First-principles data

compound; symmetry; case; functional; result
I1 Li1 O1 Pb1(0 1 0); C2/m, no. 12; 4.1 Å thin film; MACE-MPA-0 (machine-learned potential); surface energy per unit area 0.2 J/m²
strontium lanthanum gallate (SrLaGaO₄); I4mm, no. 107; (1 0 0) facet, 5.8 Å thin film; DFT (PBEsol); EA 2.1 eV